Computed values

compound & space group & theory & shear modulus [GPa] & Young's modulus [GPa] & experiment \\
\hline
F₄Ga₂O & P1̄ & r2SCAN+rVV10 & 57 & 145 & - \\
Sb₂Zn & P4₁2₁2 & r2SCAN & 25 & 62 & - \\
Ba₃O₆Y₂ & I4/mmm & r2SCAN & 37 & 99 & - \\
rock-salt ZrN & Fm-3m & r2SCAN & 158 & 396 & shear modulus 157 GPa (cubic rocksalt), Young's modulus 510 GPa (fcc) \\
Naples yellow & P3₁21 & r2SCAN & 72 & 182 & - \\
aluminium sulfide & Imm2 & r2SCAN & 24 & 59 & - \\
NaAsS2 & Cc & r2SCAN+rVV10 & 12 & 30 & - \\
KTe₄Y & P4/nbm & r2SCAN+rVV10 & 20 & 50 & - \\
Al₆As₄O₁₅ & P1̄ & r2SCAN & 39 & 100 & - \\
CaPb₅ & Cmmm & r2SCAN & 9 & 26 & - \\
Bi₆Li₂PbSn & R3m & r2SCAN+rVV10 & 18 & 46 & - \\
AlNbO₃ & Pca2₁ & r2SCAN & 77.6 & 201 & - \\
CaGe₅P₆SSe₁₇ & Pc & r2SCAN+rVV10 & 14 & 36 & - \\
boron oxyfluoride & Pca2₁ & r2SCAN & 36 & 81 & - \\
InSb2O6 & P-31m & r2SCAN+rVV10 & 63 & 165 & - \\
CuMg5O6 & P4/mmm & r2SCAN+U & 114 & 279 & - \\